DFT results

crystal & space group & case & method & remark & result \\
\hline
Ni$_{2}$ScZr$_{2}$(2 0 $\bar{1}$) surface & No. 12 & ISPIN = 1 & DFT (r2SCAN) & - & work function 3.03 eV \\
Al$_{2}$In$_{4}$P$_{8}$SiZn & No. 3 & - & r2SCAN+rVV10 & - & crystal density 3.98 g/cm^3; energy above the convex hull of competing phases 24 meV/atom; E$_{coh}$ 3.75 eV per atom \\
Nb$_{4}$Si$_{3}$W & No. 140 & - & DFT (r2SCAN) & - & crystal density 8.46 g/cm^3; energy above the convex hull of competing phases -7 meV/atom; E$_{coh}$ 6.60 eV per atom; electronic density of states at the Fermi level N(E$_{F}$) 0.53 per eV per atom \\
TaOBr3 & C2/m & - & r2SCAN+rVV10 & - & volume 25.8 Å3/atom \\
Pd13Tl3 & Amm2 & (011) surface & DFT (r2SCAN) & on the Pd3Tl side of (011), next to Pd & energy barrier for dissociating gaseous H$_{2}$O on the surface (r²SCAN) 0.57 eV; energy barrier for H$_{2}$O dissociation from the molecularly adsorbed state (r²SCAN) 1.05 eV; transition-state (TS) energy for H$_{2}$O splitting at the r2SCAN level 0.57 eV; r2SCAN energy of H$_{2}$O fragments coadsorbed on neighboring sites -0.14 eV \\
BeMoTi$_{2}$ & No. 123 & - & DFT (r2SCAN) & - & volume 14.4 Å3/atom \\
AlPt$_{2}$Ti(11$\bar{2}$0) surface & No. 194 & - & the study of adsorption in HSE06+D4 (starting from r2SCAN's structures) & - & energy of adsorption of chlorine from D4-corrected HSE06 -2.21 eV \\
AsCaMg$_{2}$P & No. 14 & - & DFT (r2SCAN) & - & heat of formation -1.14 eV per atom \\
AcMg$_{4}$N$_{12}$NaZn$_{12}$ & No. 146 & - & r2SCANh & - & calculated bandgap energy 1.21 eV \\
AgInZrF8 & P-1 & - & QSGW with the vertex & - & E$_{g}$ (QSGW with vertex corrections) 8.01 eV; E$_{g}$^dir (QSGW + vertex) 8.03 eV \\
F$_{2}$GaH$_{2}$N & No. 9 & - & DFT (r2SCAN) & - & rigidity modulus 23 GPa; E 59 GPa \\
wurtz-kesterite Ag$_{2}$S$_{4}$SiZn(0 1 0) surface & - & - & DFT (r2SCAN) & - & E$_{vac}$ − E$_{VBM}$ 6.11 eV \\
La$_{4}$O$_{4}$SeTe & No. 164 & - & DFT (r2SCAN) & - & volume 21.7 Å3/atom \\
Ge$_{3}$K$_{2}$Sr$_{14}$Te$_{9}$ & No. 3 & - & r2SCAN+rVV10 & - & heat of formation -1.47 eV per atom \\
AlPt$_{2}$Zn & No. 139 & - & DFT (r2SCAN) & - & heat of formation -0.85 eV per atom \\
Cd$_{2}$SeTe & No. 122 & - & HSE06 with spin-orbit coupling & - & calculated bandgap energy 1.25 eV \\
Al2TaVN4 & Pmmn & - & DD-RSH-CAM with spin-orbit coupling & - & calculated bandgap energy 1.26 eV \\
NiPt$_{2}$V & No. 59 & - & DFT (r2SCAN) & - & volume 13.4 Å3/atom \\
RaCu2TiS4 & P3121 & (10-10) surface & HSE06, as a correction to r2SCAN+rVV10 & about 1.2 eV more on a face of like energy & IP_HSE06 4.53 eV; HSE06 electron affinity of the most stable surface 2.31 eV \\
SnF3 & Fm-3m & - & DFT (r2SCAN) & - & volume 20.6 Å3/atom \\
Al$_{3}$Co$_{9}$Ti$_{4}$ & No. 221 & - & DFT (r2SCAN) & - & rigidity modulus 109 GPa; E 269 GPa \\
Na$_{8}$O$_{6}$Si & No. 185 & - & hybrid DFT (HSE06) & - & calculated bandgap energy 3.47 eV \\
TiIr & Cmmm & - & DFT (r2SCAN) & - & net magnetic moment μ 0.00 μB/atom \\
NiPrSb & No. 216 & - & hybrid DFT (HSE06) & 4f levels left out & calculated smallest direct gap 1.55 eV; calculated E$_{g}$ (with SOC) 0.53 eV \\